## Ba$_2$MnTeO$_6$ [Fm$\bar{3}$m, #225]
Boltzmann equation in the hybrid HSE06 results
remark: without scattering by spins
κ$_L$ anisotropy (max/min) at room temperature from the HSE06 phonon BTE: 1.00
lattice thermal conductivity along the least conductive direction at room temperature (BTE, HSE06): 5.05 W/(m K)
average lattice thermal conductivity at room temperature from the Boltzmann transport equation (HSE06): 5.05 W/(m K)

## AgCl₆IrK₂ [P3̄m1, #164]
r2SCAN+rVV10 with independent particles and HSE06's gap, where absorption reaches 1 per μm results
remark: by direct transitions alone, 0.44 eV above the indirect gap
photon energy at which the absorption coefficient reaches 1 μm⁻¹: 3.71 eV